Computed values

r2SCAN with semicore states predicts that an O atom (bonded to 1 Ga and 3 Zn at 1.96 to 2.08 Å) in a-InGaZnO4 (low density, 4.75 g/cc) (melt-quench model no. 4, without defects) (remark: such values missed their lab check; a learned potential made the glass) has a quadrupole coupling C_Q of ¹⁷O of 1.61 MHz.